DFT results

We ran r2SCAN ΔSCF on an O atom (neighbours Ga at 1.79 Å (which has 4 O), In at 2.08 Å (5 O), In at 2.17 Å (6 O); 2.7 Å from the defect) at an O vacancy holding one H (charge +1; as H on metal; the missing O was bonded to 2 In and 1 Ga; nearest metals In at 2.0 Å, In at 2.2 Å, Ga at 2.9 Å, In at 3.3 Å and In at 3.9 Å) in amorphous In-Ga-Zn-O (In:Ga:Zn = 4:1:1) (remark: not checked against measurements; a learned potential made the glass; includes a lasting rearrangement of the glass; without the cell's charged background, about 0.2 eV higher per unit of positive charge) and found that its core-level O 1s binding-energy shift (relative to its element's mean in the defect-free film) is 0.26 eV.

When the reaction Ru(tmm)* → Ru(CH2C(CH)CH2)* + H* on Ru(10-11) (tmm: trimethylenemethane) is calculated with r2SCAN+rVV10//rev-vdW-DF2 (remark: the same calculation in rev-vdW-DF2 missed its lab check), the activation barrier from the adsorbed reactant is 0.44 eV.

We ran HISS on a Ge dangling bond (backed by three Ge) near the interface of GeO2 on Ge(111) (1.0 Å into the Ge from interface 1) (remark: one site in one model; the same calculation in HSE06 failed its lab check on Si and SiC) and found that its effective correlation energy U (charge 0) is 0.53 eV.

We ran PBEsol on rescaled r2SCAN geometries on a single H atom inserted into amorphous W2N (in one cell, at the most stable site, with nearby atoms W 1.85, W 1.88, W 1.94 Å away, without zero-point energy) (remark: not checked against measurements; the glass itself settled at a site, which makes this unsure; a learned potential made the glass) and found that its solution energy at the most stable site (per atom, from H2 gas) is -0.25 eV.

We ran RPBE at r2SCAN's lattice on a complex of Si on the C site and a vanadium-for-Si substitution in 4H-silicon carbide (P63mc, no. 186) (4H polytype, charge +1, C3v symmetry) and found that its mean distance from Si to 3 Si neighbours (for the defect's Si) is 2.204 Å.

We ran scalar-relativistic r2SCAN on an isolated pair of neutral He and Pt atoms (lowest electronic state found) and found that its highest occupied orbital energy (0.8 Å apart) is -6.52 eV, its highest occupied orbital energy (0.9 Å apart) is -6.35 eV, its highest occupied orbital energy (1 Å apart) is -6.17 eV, its highest occupied orbital energy (1.1 Å apart) is -5.97 eV, its highest occupied orbital energy (1.2 Å apart) is -5.76 eV and its highest occupied orbital energy (1.3 Å apart) is -5.56 eV.

When an In atom (bonded to 5 O at 2.07 to 2.14 Å) in a-InGaZnO4 (low density, 5.24 g/cc) (defect-free, quenched sample 4) is calculated with HSE06 on r2SCAN geometries (remark: such values missed their lab check, which had only other elements; a learned potential made the glass), the quadrupole coupling C_Q of ¹¹⁵In is 157 MHz.

When the reaction O-H* + Mo(PhEt)2 → O-Mo(PhEt)(PhEt·H)* (Mo(PhEt)2 = bis(ethylbenzene)molybdenum) at a full inhibitor layer of butylphosphonic acid (bound by BuPO3H2 + OH* → PC4H10O3* + H2O; 5.4 per nm²), less one molecule per cell, on amorphous Al2O3 surface with an OH density of 7.2 nm⁻² (1.11 nm² cell) is calculated with r2SCAN+rVV10 (remark: not checked against measurements; crowded by its periodic images; from a constrained structure, not a true saddle; one patch of a glass that a learned potential made; the reference layer relaxed to a lower form; the slab has a lower form), the activation barrier (from the adsorbed state) is 8.48 eV.

When the reaction SiCl2OH* → SiCl2* + OH* on Si-terminated tetragonal WSi2(112) is calculated with harmonic transition-state theory on RPBE//rev-vdW-DF2 (remark: no saddle, as the path falls straight to the products), the log10 of the forward rate constant in s⁻¹ (200 °C) is 13.0, the log10 of the forward rate constant in s⁻¹ (300 °C) is 13.1, the log10 of the forward rate constant in s⁻¹ (400 °C) is 13.1 and the log10 of the backward rate constant in s⁻¹ (300 °C, per site at unit coverages) is 9.6.

When a C atom (bonded to O and S) of intact adsorbed COS on clean Rh(111) surface (coverage 1.01 per nm²) is calculated with r2SCAN ΔSCF on r2SCAN+rVV10 geometries (remark: its lab check passed, but had no case like this; at best metastable, as a reacted form is lower), the core-level C 1s binding energy (from the Fermi level, calibrated to one measured line) is 286.70 eV.

When regular network In-O bond near the interface of a-InGaZnO4 with an a-Al2O3 overlayer (3.3 Å into the amorphous InGaZnO4 from interface 2, total charge 0, reaction: In-O + H2O → In-OH + H-O) is calculated with HISS (remark: one path at one site in one model; may include a change elsewhere in the stack; not checked against measurements), the energy of the initial state relative to the neutral site alone and H2O in the gas is -0.13 eV and the energy of the transition state relative to the neutral site alone and H2O in the gas is 0.37 eV.

When ZrO2:Si (Pca2₁, Si on 6.25% of cation sites) ((111) film at 0% biaxial strain, one quasi-random Zr30Si2O64 cell, single domain, axis 1 the long one and 3 along the polarization as counted from fluorite) is calculated with PBEsol (remark: not checked against measurements), the elastic constant C11 is 304 GPa, the elastic constant C22 is 356 GPa, the elastic constant C33 is 365 GPa, the elastic constant C23 is 127 GPa, the elastic constant C13 is 103 GPa and the elastic constant C12 is 119 GPa.

We ran HSE06 on a complex of a B-for-Al substitution and a Mg-for-Al substitution in wurtzite aluminum nitride (P63mc, no. 186) (in its lowest form at each charge) (remark: not checked against measurements) and found that its transition level above valence band (+1/0) is 0.23 eV, its pressure coefficient of the transition level's height above the valence band (+1/0) is -6 meV/GPa and its pressure coefficient of the transition level's depth below the conduction band (+1/0) is 50 meV/GPa.

When the loss of one H atom from adsorbed AlHF to the Al/Ni-terminated NiAl(110) surface, leaving AlF* and H* is calculated with harmonic transition-state theory on optB88-vdW//rev-vdW-DF2 (remark: the same calculation in rev-vdW-DF2 missed its lab check on barriers), the log10 of the forward rate constant in s⁻¹ (200 °C) is 12.6, the log10 of the forward rate constant in s⁻¹ (300 °C) is 12.7, the log10 of the forward rate constant in s⁻¹ (400 °C) is 12.8 and the log10 of the backward rate constant in s⁻¹ (300 °C, per site at unit coverages) is 11.3.

We ran LDA on polar orthorhombic (Pca21) ZrO2 with Y on 9.38% of the cation sites and V on 9.38% of the cation sites (stress-free, one quasi-random Zr26Y3V3O64 cell) (remark: not checked against measurements) and found that its mean optical permittivity is 5.72.

We ran r2SCAN+rVV10 on Al-doped rutile TiO2 with 2 Al replacing Ti and 1 O vacancy per 8 formula units (lowest arrangement found, (001) film at -1% biaxial strain, space group Cm) (remark: not checked against measurements) and found that its share of O in the valence band edge is 0.98, its share of Ti in the conduction band edge is 0.89 and its share of O in the conduction band edge is 0.09.